DFT-r2SCAN gives Sc10Bi3Te3 (space group No. 189) a Sc 3d partial density of states at the Fermi level per eV per Sc atom of 0.67, a Bi 6s partial density of states at the Fermi level per eV per Bi atom of 0.003, a Bi 6p partial density of states at the Fermi level per eV per Bi atom of 0.060, a Te 5s partial density of states at the Fermi level per eV per Te atom of 0.004 and a Te 5p partial density of states at the Fermi level per eV per Te atom of 0.052.